Simulation summary

[B3LYP-D4/C-PCM] first intermediate for Si-Ge bond breaking with aqueous NH₂O⁻ as the etching species (SiGe represented by the Si(GeH₃)₂(OH)-GeH₃ cluster), 3 further explicit waters, etchant at 1 mol/L, associative path; at this point: adduct: Si–Ge distance to the leaving group = 2.602 Å
[optB88-vdW//rev-vdW-DF2] reaction Ru(dmpd)2* + H* → Ru(dmpd)* + Hdmpd* on Ru(10-11), Hdmpd: 2,4-dimethyl-1,3-pentadiene, dmpd: 2,4-dimethylpentadienyl (remark: the same calculation in rev-vdW-DF2 missed its lab check; the path may rise further; a lower path, on which other bonds change too, may exist; only an estimate, as no saddle converged): transition-state energy relative to the separately adsorbed reactants = 0.36 eV
[r²SCAN+rVV10//rev-vdW-DF2] reaction Rh(acac)(cod)* → Rh(cod)* + acac* on Rh(111) precovered with 15.9 Zn per nm², 1.57 nm² cell, acac: acetylacetonate, cod: 1,5-cyclooctadiene (remark: the same calculation in rev-vdW-DF2 missed its lab check on clean surfaces' barriers; the slab's lower magnetic state isn't used; it binds differently on the clean surface; the clean surface's value is doubtful): transition-state energy relative to that on the clean surface, both referenced to the gas phase = 1.96 eV
[HSE06 on r²SCAN geometries] a-Ga-Zn-O (cation ratio Ga:Zn = 5:1), Ga atom (bonded to 4 O at 1.84 to 2.02 Å), pristine structure from quench run 5 (remark: such values missed their lab check; a learned potential made the glass): ⁷¹Ga QCC (C_Q) = -31.4 MHz
[r²SCAN on HSE06 geometries] Si2N2O in Cmc21, Al on Si's site next to B on Si's site, charge 0, spin 1, about C1 symmetry, nucleus: O with 1 B at 1.44 Å and 1 Si at 1.63 Å, 2.42 Å from the atom with the most spin (remark: in a test radical the isotropic part was over 25% off the all-electron value): ¹⁷O hyperfine coupling (Axx + Ayy + Azz)/3 = -16.2 MHz, axial component of the ¹⁷O hyperfine tensor, (A∥ − A_iso)/2 = 3.69 MHz
[HSE06] quartz (silicon dioxide) in P3₂21, no. 154, complex formed by an Al atom occupying a Si lattice site and Na in an interstitial position, charge -1, spin 1/2, about C1 symmetry, nucleus: O with 2 Si at 1.60 to 1.61 Å, 3.83 Å from the atom with the most spin (remark: this charge is never the stable one): ¹⁷O principal hyperfine coupling constant (smallest in magnitude) = -11.5 MHz, intermediate-magnitude principal value of the ¹⁷O hyperfine tensor = -11.6 MHz, ¹⁷O principal hyperfine coupling constant (largest in magnitude) = -14.3 MHz, core spin-polarisation contribution to A_iso(¹⁷O) = 0.35 MHz
[r2SCAN] trimolybdenum silicide (Mo₃Si) in Pm-3n, no. 223, Cr₃Si-type, (011)[100] shear, other stress components relaxed (remark: past the first instability in r2SCAN): strain along the plane normal under 28% shear = 2.6 %, strain along the plane normal under 29.7% shear = 3.1 %, strain along the plane normal under 31.5% shear = 3.5 %, strain along the plane normal under 35% shear = 4.7 %
[r²SCAN-D4/SMD//B3LYP-D4] F⁻/NH₄⁺-driven aqueous cleavage of the Si-O bond in the SiO_xN_y model cluster Si(NH₂)₂(OH)-OSiH₃, 3 additional explicit water molecules, 1 M preassociated etchant, associative pathway (remark: this method missed its lab check; probably overstates the barrier, as another protonated group would leave first): activation free energy at 25 °C (largest rise from the reactants or any earlier minimum, on or off the pathway) = 72.8 kJ/mol, log10 of the per-bond transition state theory rate in s⁻¹ at 25 °C with 1 M preformed etchant complex = 0.0
[optB88-vdW//rev-vdW-DF2] HCOO(ads) on CO-precovered Ir(111) with a CO areal density of 3.9 × 10^14 cm⁻², slab area 1.03 × 10⁻¹⁴ cm² per cell (remark: the same calculation in rev-vdW-DF2 missed its lab check on clean surfaces): formation energy referenced to gas-phase H₂O, CH₄ and H₂ = 1.12 eV, ΔΔE_ads vs. clean surface (positive = weaker binding) = 0.12 eV
[LAK with a full core hole on r²SCAN geometries] amorphous InGaZnO_x (In/Ga/Zn molar ratio 1/1/2), O atom (neighbours Zn at 1.86 Å (which has 3 O), Ga at 1.87 Å (4 O), Ga at 1.89 Å (4 O); 3.33 Å from the defect) at an O vacancy (charge +2; the missing O was bonded to 2 In and 1 Ga; nearest metals In at 2.3 Å, In at 2.3 Å, Ga at 3.2 Å, Ga at 3.3 Å and Ga at 3.3 Å), 1 eV broadening, energies calibrated against the measured ZnO peak (remark: such values missed their lab check; a learned potential made the glass; includes a lasting rearrangement of the glass): O K-edge onset energy (σ = 0.25 Mb) = 532.23 eV, center of mass of the O K-edge XAS spectrum between 528 and 548 eV = 538.71 eV, oxygen K-edge absorption peak energy (1st of 4 peaks) = 534.3 eV, position of the 2nd of 4 oxygen K-edge absorption peaks = 535.4 eV, O K-edge absorption peak energy (3rd of 4 peaks) = 537.9 eV, X-ray absorption peak energy Ep (O K edge, 4th of 4 peaks) = 545.5 eV
[DD-r²SCAN] sapphire (aluminum oxide), complex formed by a Zn atom occupying an Al lattice site and the O vacancy, minimum-energy configuration at every charge state (remark: not checked against measurements): (+/0) CTL above the VBM = 4.78 eV, pressure derivative of the (+1/0) level position above the valence-band maximum = -15 meV/GPa, pressure coefficient of the energy separation from the (+1/0) level up to the CBM = 65 meV/GPa
[B3LYP-D4/C-PCM] fourth transition state in the aqueous cleavage of the Ge-O bond of GeF3-OSi(OH)3 (a cluster model of a silicate of Ge) by HF2⁻, 3 further explicit waters, etchant at 1 mol/L, associative path; at this point: Ge-O breaks: Ge–O distance to the leaving group = 3.155 Å, magnitude of the imaginary wavenumber = 46 1/cm
[r2SCAN] Al_Zn near the a-Al₂O₃/a-InGaZn₄O₇ interface, a-InGaZn₄O₇ side, 3.8 Å from interface 2, site with 5 O nearest neighbors (remark: one site in one model; shallow levels aren't counted): stable charge q between the valence and conduction band edges of a-InGaZn₄O₇ = 1 e
[ωB97M-V/SMD//B3LYP-D4] first intermediate in the aqueous cleavage of the Si-Si bond of Si(OH)3-Si(SiH3)2GeH3 (a cluster model of SiGe) by HF, 3 further explicit waters, etchant at 1 mol/L, associative path; at this point: adduct: Si–Si(leaving group) Wiberg bond index = 0.83, intrinsic atomic orbital (IAO) charge on the Si center = 1.60 e, partial charge on the leaving silicon from intrinsic atomic orbital analysis = -0.23 e, WBI(Si–F, new bond) = 0.46
[r2SCAN] β-gallium(III) oxide in C2/m, no. 12, complex formed by a N atom occupying an O lattice site and a Ga interstitial, minimum-energy configuration at every charge state (remark: not checked against measurements): relaxation volume at charge +2, Fermi level at the top of the valence band = 16.6 Å3, relaxation volume ΔV_rel of the +2 charge state, Fermi energy at the conduction band edge = 31.1 Å3, ∂E^f/∂ε_biax, (001) plane, tensile ε > 0, q = +2, EF = VBM = -219 meV/%, rate of change of formation energy with axial tensile strain, stress applied along [100] only, charge +2, electron chemical potential at the valence band maximum = -109 meV/%
[r2SCAN] m-hafnia, complex formed by a Sn atom occupying a Hf lattice site and H in an interstitial position, spin-polarized, total moment 1 μB at charge state 0 and 0 μB at charge state -1, not the lowest-energy structure but a metastable one at charge state 0 (remark: one charge is never the lowest (negative U); it has rearranged away from the named sites; such values missed their lab check): emission FWHM at 0 K for electron capture in charge state 0 = 0.56 eV
[r²SCAN on HSE06 geometries] 3C-SiC in F-43m, Mg on Si's site, 3C polytype, charge -1, spin 1/2, about C3v symmetry, nucleus: C with 3 Si at 1.86 Å and 1 Mg at 2.20 Å, with the most spin (remark: in a test radical the isotropic part was over 25% off the all-electron value): A_iso(¹³C) = 85.2 MHz, dipolar ¹³C hyperfine coupling constant T (A∥ = a_iso + 2T) = 51.4 MHz
[PBEsol ΔSCF on r²SCAN+rVV10 geometries] pristine (10-10) facet of β-phase Si₃N₄, surface N atom (bonded to 3 Si, and to Al of the adsorbate; level with the adsorbate-free surface's top heavy atom) beside reacted AlCl3 (split into AlCl (on N) and 2 × Cl (on Si)), surface concentration Γ = 0.76 nm⁻² (remark: its lab check passed, but had no case like this; other products may be lower): BE(N 1s) relative to E_vac of the surface prior to adsorption (single-line experimental calibration) = 404.43 eV, binding energy offset of the nitrogen 1s photoemission peak from the substrate's own peak = 0.77 eV
[PBE0-D3(BJ)//ωB97X-D3(BJ)] gas-phase pre-insertion complex of RhCl(PF₃)₂ and SiCl₂ leading to Rh(SiCl₃)(PF₃)₂, total electron spin 0 (remark: not checked against measurements): ΔH(298 K) relative to separated reactants = -139.2 kJ/mol
[r2SCAN] amorphous In-Ga oxide (In:Ga = 1:5), O atom (bonded to 3 Ga; 2.43 Å from the defect) at an O vacancy with one H 3.2 Å away (charge -1; as H on metal; the missing O was bonded to 3 Ga; the metals nearest to the vacant site are Ga at 1.6 Å, In at 1.8 Å, Ga at 2.1 Å, Ga at 3.1 Å and Ga at 3.4 Å) (remark: such values missed their lab check; a learned potential made the glass; metals trap two of the electrons, and in HSE06 such forms are almost never as stable as charge +1): nuclear quadrupole coupling constant C_Q of ¹⁷O = 6.44 MHz, asymmetry parameter η of the electric field gradient tensor = 0.18
[HSE06 + transition-state theory with a kT/h prefactor] Si_db (back-bonded to two Si and one O) in the vicinity of the interface of HfO₂/SiO₂ on a Si(001) substrate (model no. 2), 0.5 Å into the Si from interface 1, the upper (001) face of Si against SiO2, total charge 0, reaction: Si• + NH3 → Si-NH2 + H (remark: one path at one site in one model; the bonds that change differ from those named; the released atom ends up bonded, not free; not checked against measurements): decadic logarithm of the ZPVE-corrected rate constant of the reverse reaction in s⁻¹ at 125 °C = -4.1, decadic logarithm of the ZPVE-corrected rate constant of the reverse reaction in s⁻¹ at 400 °C = 3.1
[rev-vdW-DF2] Ru_Te in free-standing monolayer 2H-MoTe₂ (remark: such values missed their lab check): (+/0) CTL above the VBM = -0.38 eV, (+/0) CTL below the CBM = 1.49 eV, position of the +1/0 defect transition level relative to E_vac = -5.46 eV, (0/-) CTL above the VBM = 0.85 eV, (0/-) CTL below the CBM = 0.26 eV, position of the 0/-1 defect transition level relative to E_vac = -4.23 eV
[r2SCAN] copper (Cu) in Fm-3m, no. 225, decohesion at a (100) layer of gallium atoms substituting for copper, Ga areal density 3.92 nm⁻², i.e. 1 per 4 in-plane primitive cells, uncharged cell, interlayer spacing 1.79 Å at the cut (remark: not checked against measurements): relaxed work of separation W_sep (both surfaces combined) = 3.20 J m⁻²
[ωB97X-D3(BJ)] gaseous Hf(NMe2)3(OSiH3)⁻, doublet, anion of: tris(dimethylamido)(siloxo)hafnium (remark: the ion is at best metastable): highest net Hirshfeld spin carried by any one N(CH3)2 ligand = 0.07, Hirshfeld spin population on the siloxo ligand = 0.12